Formula & Space group & Case & Functional & Calculated E$_g$ (direct) [eV] \\
\hline
ZnSiN$_2$ & P3m1, trigonal & - & revPBE & 0.615 \\
NaTaSO$_2$ & P4/mmm, tetragonal & +2% biaxial strain in the (110) plane, other dimensions held & PW91 & 1.225 \\